{"formula": "α-cristobalite SiO2(101) with 4.9 single silanols per nm²", "case": "band of the O-H stretch of OH bonded to Hf and Si (one mode per cell) at the reacting site after the step Hf-O-H* + SiMe3(NMe2) → Hf-O-SiMe3* + HNMe2 (earlier: HfCl4 binds at O-H and loses Cl as HCl, then H2O replaces the grafted group's Cl with OH, releasing HCl (three times)), 1.6 nm² cell", "xc": "GGA-PBEsol", "remark": "not checked against measurements; another conformer than in r2SCAN+rVV10; a dipole slope is far from the other methods'; the product may have lower forms; rough, from few k-points", "infrared intensity (per cell, summed over both in-plane directions) [km/mol]": 170}
{"formula": "clean Si(111) 2×2 adatom reconstruction", "case": "band of the bend of SiH bonded to two Cl and Si (the lower in wavenumber of 2 such; one mode per cell) at the reacting site after the step SiH2Cl2(g) → SiHCl2* + H* (at an adatom and the nearest rest atom (bare Si and bare Si)), 1.5 nm² cell", "xc": "GGA-PBEsol", "remark": "not checked against measurements; the product may have lower forms", "infrared intensity (per cell, field normal to the surface) [km/mol]": 100}
{"formula": "β-Si3N4(0001) with 6.0 NH2 and 6.0 NH per nm²", "case": "band of the Si-N stretch of NH2 bonded to Si (2 modes per cell) at the reacting site before the step N-HfCl(NH2)2* + NH3 → N-Hf(NH2)3* + HCl (earlier: HfCl4 binds at N-H and loses Cl as HCl, then NH3 replaces the grafted group's Cl with NH2, releasing HCl (twice)), 1.5 nm² cell", "xc": "rev-vdW-DF2", "remark": "not checked against measurements; less sure, as it couples to atoms that were held", "infrared intensity (per cell, field normal to the surface) [km/mol]": 68}
{"formula": "hydroxylated monoclinic HfO2(001), with 7.6 bridging OH per nm²", "case": "band of the Mo-O stretch of O bonded to Mo (one mode per cell) at the reacting site after the step O-H* + O-MoO2Cl* → (O)2MoO2* + HCl (earlier: MoO2Cl2 binds at O-H and loses Cl as HCl), 1.1 nm² cell", "xc": "GGA-PBEsol", "remark": "not checked against measurements; the product may have lower forms; rough, from few k-points", "infrared intensity (per cell, summed over both in-plane directions) [km/mol]": 14}
{"formula": "bare Ru(0001) surface", "case": "band of the antisymmetric C-H stretch of CH3 bonded to three Ru (2 modes per cell) at the reacting site after the step GaMe3 → GaMe2* + Me*, 1.0 nm² cell", "xc": "rev-vdW-DF2", "remark": "not checked against measurements; the product may have lower forms", "infrared intensity (per cell, field normal to the surface) [km/mol]": 0.1}
{"formula": "bare W(110)", "case": "band of the antisymmetric Si-C stretch of CH3 bonded to Si and W (one mode per cell) at the reacting site after the step SiMe3(NMe2) → SiMe3* + NMe2*, 1.1 nm² cell", "xc": "rev-vdW-DF2", "remark": "not checked against measurements; the product may have lower forms", "infrared intensity (per cell, field normal to the surface) [km/mol]": 0.0}
{"formula": "a-InGaZnO4 (6.9 OH/nm²)", "case": "band of the Mo-O stretch of O bonded to Ga and Mo (mixed with the Ga-O stretch of O bonded to Ga and Mo; one mode per cell) at the reacting site after the step O-H* + MoO2Cl2 → O-MoO2Cl* + HCl, 1.2 nm² cell", "xc": "GGA-PBEsol", "remark": "not checked against measurements; one small patch, and a learned potential made the glass; the product may have lower forms; rough, from few k-points", "infrared intensity (per cell, summed over both in-plane directions) [km/mol]": 330}
{"formula": "bare Ir(111) surface", "case": "band of the skeletal bend at CH bonded to two C and Pt (mixed with the skeletal bend at C bonded to three C; the higher in wavenumber of 2 such; one mode per cell) at the reacting site after the step Pt(MeCp)Me3 → Pt(MeCp)Me2* + Me*, 1.0 nm² cell", "xc": "r2SCAN+rVV10", "remark": "not checked against measurements; other bonds also changed, which the equation doesn't show; the product may have lower forms", "infrared intensity (per cell, field normal to the surface) [km/mol]": 0.8}
{"formula": "hydroxylated alpha-Al2O3 (0001) carrying 15.3 × 10¹⁴ bridging OH/cm²", "case": "band of the symmetric Mo-Cl stretch of Cl bonded to Mo (mixed with the motion of the slab's own bonds; one mode per cell) at the reacting site before the step O-MoCl4* + H2O → O-MoCl3(OH)* + HCl (earlier: MoCl5 binds at O-H and loses Cl as HCl), 1.4 nm² cell", "xc": "GGA-PBEsol", "remark": "not checked against measurements; less sure, as it couples to atoms that were held", "infrared intensity (per cell, field normal to the surface) [km/mol]": 22}
{"formula": "Si0.5Ge0.5(100), with OH on each dimer's Si and H on its Ge, on alternate sides of the row", "case": "band of the bend of OH bonded to Si (mixed with the Si-O stretch of OH bonded to Si; motion of the slab's own bonds; one mode per cell) at the reacting site before the step O-H* + SiMe3(NMe2) → O-SiMe3* + HNMe2, 1.2 nm² cell", "xc": "r2SCAN+rVV10", "remark": "not checked against measurements; one random arrangement of the alloy", "infrared intensity (per cell, field normal to the surface) [km/mol]": 7.8}
{"formula": "bare buckled-dimer Ge(100)-p(2×2) surface", "case": "band of the umbrella of CH3 bonded to N (4 modes per cell) at the reacting site after the step Hf(NEtMe)4 → Hf(NEtMe)3* + NEtMe*, 1.3 nm² cell", "xc": "rev-vdW-DF2", "remark": "not checked against measurements; the product may have lower forms", "infrared intensity (per cell, field normal to the surface) [km/mol]": 5.0}
{"formula": "bare Mo(110) surface", "case": "band of the antisymmetric W-F stretch of F bonded to Mo and W (2 modes per cell) at the reacting site before the step WF5* → WF4* + F* (earlier: WF6 dissociates at its bond to F), 1.1 nm² cell", "xc": "r2SCAN+rVV10", "remark": "not checked against measurements", "infrared intensity (per cell, field normal to the surface) [km/mol]": 0.3}